First-principles data

Cu2 Pd2 Sn1 [C2/m], Pt substituting for Pd (Pt_Pd), 1 of 12 replaced by PBEsol => substitution energy E_sub 0.08 eV
Au2 In1 [Cmc21] by vdW-DF-cx (remark: doubtful: it includes the strain energy of another functional's geometry) => E_f -0.11 eV atom⁻¹
Y2Pt2Pd4B [I4/mmm], Ti substituting for Y, 25% Ti by PBEsol => D(E) averaged from about 0.4 eV below to about 0.4 eV above E_F 0.604 states/eV per atom, spin polarisation of the electronic states near the Fermi level 20.32 %, net magnetic moment of the simulation cell (spin only) 0.964 Bohr magnetons, largest atomic spin magnetic moment 0.630 Bohr magnetons
(11-20)-oriented B4 Ru1 W1 surface [P-6m2], 4.4 Å slab by PBEsol => surface energy 3.51 J/m^2